Formula & Space group & System & experiment & Method & Remark & Result \\
\hline
Sn adatom defect in free-standing monolayer MoSe2 (2H phase) & - & - & - & HSE06 & a charge is only barely stable; such values missed their lab check & (+/2+) level relative to the valence band maximum 0.01 eV; (+/2+) level's depth below the conduction band minimum 1.96 eV; (+2/+1) charge transition level relative to the vacuum level -5.71 eV \\
4H-SiC & P6_3mc & Ti at the Si position (Ti_{Si}), ground-state structure at each charge state q & SiC (4H, P63mc): defect level below the conduction band 0.17 eV (for Ti, acceptor, electron trap, one of two levels) & HSE06 & not checked against measurements & acceptor ionization energy (-/0) 3.01 eV; pressure dependence of the (0/-1) level above EV, d(ET − EV)/dP 15 meV/GPa; pressure dependence of the (0/-1) level depth below EC, d(EC − ET)/dP -12 meV/GPa \\
O-site N in amorphous In-Zn mixed oxide ([In]:[Zn] = 5:1) & - & site: O, original bonds: O–Zn 1.87 Å, O–Zn 1.91 Å, O–In 2.03 Å & - & HSE06 & a learned potential made the glass; not checked against measurements, and a related check on crystals missed; one site in one model & (-/+) level relative to the valence band maximum 1.98 eV \\
InP & - & Ge at the P position (Ge_{P}) & InP (F-43m): defect level above the valence band 210 meV (for Ge, acceptor, P site); InP (zincblende, F-43m): defect level above the valence band 210 meV, or 0.21 eV (for Ge, acceptor) & DD-RSH-CAM & this method missed its lab check & acceptor ionization energy (-/0) 0.46 eV; (-/0) level's depth below the conduction band minimum 0.99 eV \\
Si & - & interstitial Ta atom (Ta_{i}) & Si (Fd-3m): defect level above the valence band 0.19 eV (for Ta, double donor, probably interstitial), defect level below the conduction band 0.58 eV (for Ta, donor, interstitial) & r2SCAN with HSE06 band edges & a lower state may be missing; spin-orbit coupling matters here, and is left out; less sure for a partly filled d or f shell; a charge may not be stable & (+/2+) level relative to the valence band maximum 0.35 eV; (+/2+) level's depth below the conduction band minimum 0.79 eV; (0/+) level relative to the valence band maximum 0.56 eV; donor ionization energy (0/+) 0.58 eV \\
interstitial O in amorphous In-Ga oxide (In:Ga = 1:5) & - & at a site where it rests at charge 0 as a peroxide ion, with O bonded to Ga at 1.93 Å, Ga at 2.01 Å, and O bonded to Ga at 1.94 Å, Ga at 2.18 Å & - & r²SCAN & a learned potential made the glass; not checked against measurements, and a related check on crystals missed; one site in one model & (2-/0) level relative to the valence band maximum 0.81 eV \\
monoclinic HfO2 & P21/c & N on O's site next to interstitial H, on the O site with 3 Hf neighbours at a mean 2.08 Å, net spin 1 μB at charge +3 and 0 μB at charge +2, in a metastable form at charge +3 & - & HSE06 & it has rearranged away from the named sites; one charge is never the lowest (negative U); the pair isn't bound at some charges; the host itself traps this carrier about as well & (2+/3+) level relative to the valence band maximum 0.54 eV; (2+/3+) level's depth below the conduction band minimum 5.18 eV \\
an extra Al atom in amorphous Al2SiO5 & - & mean over cells' lowest sites & - & DD-PBE0 on r2SCAN geometries & not checked against measurements; a learned potential made the glass & (0/+) level relative to the valence band maximum 6.37 eV \\
substitutional point defect Cr_B in an unsupported h-BN monolayer & - & - & - & rev-vdW-DF2 & such values missed their lab check & (0/+) level relative to the valence band maximum -0.14 eV; (+1/0) charge transition level relative to the vacuum level -6.11 eV; acceptor ionization energy (-/0) 4.24 eV; (0/-1) charge transition level relative to the vacuum level -1.74 eV \\
theta-Al2O3 & - & Mg at the Al position (Mg_{Al}), ground-state structure at each charge state q & Al2O3 (phase not stated): defect level above the valence band 0.7 eV (for Mg, acceptor on Al site, hole release energy) & DD-r2SCAN & not checked against measurements & acceptor ionization energy (-/0) 1.72 eV; pressure dependence of the (0/-1) level above EV, d(ET − EV)/dP -6 meV/GPa; pressure dependence of the (0/-1) level depth below EC, d(EC − ET)/dP 52 meV/GPa \\
Sb on Sn's site beside a vacancy of S in free-standing monolayer 1T-SnS2 & - & - & - & rev-vdW-DF2 & such values missed their lab check & acceptor ionization energy (-/0) 1.45 eV; (-/0) level's depth below the conduction band minimum 0.03 eV; (0/-1) charge transition level relative to the vacuum level -5.49 eV \\
W–S divacancy in freestanding monolayer 2H-WS2 & - & - & - & rev-vdW-DF2 & such values missed their lab check & (2-/-) level relative to the valence band maximum 2.05 eV; (2-/-) level's depth below the conduction band minimum -0.19 eV; (-1/-2) charge transition level relative to the vacuum level -3.88 eV \\
α-quartz SiO2 & P3_221 & C at the Si position (C_{Si}), total spin moment of 1 μB in the -1 charge state and 0 μB in the -2 charge state & - & r²SCAN & it has rearranged away from the named sites; one charge is never the lowest (negative U); the same atoms are lower as another defect; this method missed its lab check & (2-/-) level relative to the valence band maximum 6.42 eV; (2-/-) level's depth below the conduction band minimum 0.19 eV \\
Sn on S's site in free-standing monolayer SnS (puckered) & - & - & - & HSE06 & such values missed their lab check & (0/+) level relative to the valence band maximum 0.64 eV; donor ionization energy (0/+) 1.59 eV; (+1/0) charge transition level relative to the vacuum level -4.57 eV; acceptor ionization energy (-/0) 1.52 eV; (-/0) level's depth below the conduction band minimum 0.71 eV; (0/-1) charge transition level relative to the vacuum level -3.69 eV \\
MgAl2O4 spinel & Fd-3m & Cu at the Mg position (Cu_{Mg}) & - & r2SCAN with HSE06 band edges & less sure for a partly filled d or f shell; the host's gap may be too narrow; this method missed its lab check & (0/+) level relative to the valence band maximum 1.66 eV; donor ionization energy (0/+) 5.52 eV; acceptor ionization energy (-/0) 4.05 eV; (-/0) level's depth below the conduction band minimum 3.13 eV \\
substitutional Zn on the Ge site in a freestanding puckered GeS monolayer & - & - & - & HSE06 & the defect holds the carrier little better than the perfect sheet does; an unsure charge correction; such values missed their lab check & (2-/-) level relative to the valence band maximum 2.71 eV; (2-/-) level's depth below the conduction band minimum -0.26 eV; (-1/-2) charge transition level relative to the vacuum level -2.88 eV \\
β-Ga2O3 & C2/m & vacancy of Ga next to interstitial H, in its lowest form at each charge & - & r²SCAN & not checked against measurements & (2-/-) level relative to the valence band maximum 1.29 eV; pressure dependence of the (-1/-2) level above EV, d(ET − EV)/dP 18 meV/GPa; pressure dependence of the (-1/-2) level depth below EC, d(EC − ET)/dP 27 meV/GPa \\
As2Se3 & C2/m & interstitial Si atom (Si_{i}) & - & G0W0@r2SCAN + r2SCAN+rVV10 relaxation energies & a lower state may be missing; a charge may not be stable; not converged with the cell's size; not checked against measurements & (+/2+) level relative to the valence band maximum 0.88 eV \\
InGaZnO4 & P2/m & interstitial H next to interstitial O, with its cations ordered, net spin 1 μB at charge +2 and 0 μB at charge +1, in a metastable form at charge +1 & - & r²SCAN & the pair isn't bound at some charges; one charge would lose its carrier to a band; this method missed its lab check & (+/2+) level relative to the valence band maximum -0.39 eV; (+/2+) level's depth below the conduction band minimum 2.18 eV \\
adatom of H on free-standing monolayer WSe2 (2H) under 4% biaxial tension & - & - & - & HSE06 & depends on the cell's size; the same atoms are lower as another defect; such values missed their lab check & (0/+) level relative to the valence band maximum 0.90 eV; donor ionization energy (0/+) 0.58 eV; (+1/0) charge transition level relative to the vacuum level -4.69 eV; acceptor ionization energy (-/0) 1.57 eV; (-/0) level's depth below the conduction band minimum -0.09 eV; (0/-1) charge transition level relative to the vacuum level -4.02 eV \\
WO3 & P2_1/c & F at the O position (F_{O}), Wyckoff position 4e, coordinated by 2 W at 1.91 Å on average & - & r2SCAN with HSE06 band edges + a hydrogenic model with r2SCAN's band mass & the host's gap is unsure; this method missed its lab check & (0/+) level relative to the valence band maximum 3.09 eV; donor ionization energy (0/+) 0.01 eV \\
tetragonal GeO2 & - & In at the Ge position (In_{Ge}) & - & HSE06 & the host's gap may be too narrow; not checked against measurements & acceptor ionization energy (-/0) 0.23 eV; (-/0) level's depth below the conduction band minimum 3.58 eV \\
α-Si3N4 & - & Ta at the Si position (Ta_{Si}), at the 6c position, 4 × N at ⟨d⟩ = 1.74 Å & - & HSE06 & spin-orbit coupling matters here, and is left out; less sure for a partly filled d or f shell; the host's gap may be too narrow; this method missed its lab check & (0/+) level relative to the valence band maximum 3.45 eV; donor ionization energy (0/+) 2.69 eV; acceptor ionization energy (-/0) 4.46 eV; (-/0) level's depth below the conduction band minimum 1.67 eV; (3-/-) level relative to the valence band maximum 5.31 eV; (3-/-) level's depth below the conduction band minimum 0.82 eV \\
hexagonal La2O3 & - & interstitial Ru atom (Ru_{i}) & - & HSE06 & a lower state may be missing; less sure for a partly filled d or f shell; r2SCAN misplaces the host's 4f levels; the host's gap may be too narrow; this method missed its lab check & (3+/4+) level relative to the valence band maximum 1.13 eV; (3+/4+) level's depth below the conduction band minimum 4.14 eV; (2+/3+) level relative to the valence band maximum 1.63 eV; (2+/3+) level's depth below the conduction band minimum 3.64 eV; (+/2+) level relative to the valence band maximum 3.39 eV; (+/2+) level's depth below the conduction band minimum 1.88 eV \\
ordered Hf0.5Zr0.5O2 & P-1 & interstitial W atom (W_{i}), ordered phase of the alloy & - & HSE06 & a lower state may be missing; spin-orbit coupling matters here, and is left out; less sure for a partly filled d or f shell; the host's gap may be too narrow; this method missed its lab check & (4+/5+) level relative to the valence band maximum 1.88 eV; (4+/5+) level's depth below the conduction band minimum 3.57 eV; (3+/4+) level relative to the valence band maximum 2.41 eV; (3+/4+) level's depth below the conduction band minimum 3.04 eV; (2+/3+) level relative to the valence band maximum 3.17 eV; (2+/3+) level's depth below the conduction band minimum 2.28 eV \\
bixbyite In2O3 & Ia-3 & N–N defect pair (N_{O}–N_{O}), ground-state structure at each charge state q & - & r²SCAN & one charge would lose its carrier to a band; not checked against measurements & (+/2+) level relative to the valence band maximum 1.78 eV; pressure dependence of the (+2/+1) level above EV, d(ET − EV)/dP -22 meV/GPa; pressure dependence of the (+2/+1) level depth below EC, d(EC − ET)/dP 56 meV/GPa \\
B-Ta2O5 & C2/c & Re at the Ta position (Re_{Ta}) & - & HSE06 & spin-orbit coupling matters here, and is left out; less sure for a partly filled d or f shell; the host's gap is unsure & (+/2+) level relative to the valence band maximum 2.44 eV; (+/2+) level's depth below the conduction band minimum 2.32 eV; (2-/-) level relative to the valence band maximum 4.34 eV; (2-/-) level's depth below the conduction band minimum 0.42 eV \\
inverse spinel Zn2SnO4 & P4_122 & Cl at the O position (Cl_{O}), Wyckoff site 8d, coordinated by 3 Zn and 1 Sn at an average distance of 2.04 Å & - & r2SCAN with HSE06 band edges + a hydrogenic model with r2SCAN's band mass & the host's gap may be too narrow; this method missed its lab check & (0/+) level relative to the valence band maximum 3.24 eV; donor ionization energy (0/+) 0.03 eV \\
α-As2Te3 & C2/m & Ru on As's site, on the 4i site with 6 Te neighbours at a mean 2.87 Å & - & HSE06 & spin-orbit coupling matters here, and is left out; less sure for a partly filled d or f shell; this method missed its lab check & acceptor ionization energy (-/0) 0.29 eV; (-/0) level's depth below the conduction band minimum 0.47 eV \\
zincblende Si0.5Ge0.5 & F-43m & W at the Si position (W_{Si}), ordered-alloy cell, N↑ − N↓ equivalent to 2 μB with defect charge 0 and 1 μB with defect charge -1 & - & HISS & the same atoms are lower as another defect; the spin is unsure; this method missed its lab check & acceptor ionization energy (-/0) 1.34 eV; (-/0) level's depth below the conduction band minimum 0.01 eV \\
ordered Ga0.125Al0.875N & Cm & Pt at the Al position (Pt_{Al}), chemically ordered alloy, 2a site, 4 N neighbors, mean bond length 1.90 Å & - & r2SCAN with HSE06 band edges & spin-orbit coupling matters here, and is left out; less sure for a partly filled d or f shell; the host's gap may be too narrow & (2-/-) level relative to the valence band maximum 3.67 eV; (2-/-) level's depth below the conduction band minimum 1.56 eV \\
hafnon (HfSiO4) & - & Ga at the Hf position (Ga_{Hf}) & - & HSE06 & the host's gap may be too narrow; not checked against measurements & (-/+) level relative to the valence band maximum 0.89 eV; (-/+) level's depth below the conduction band minimum 6.32 eV \\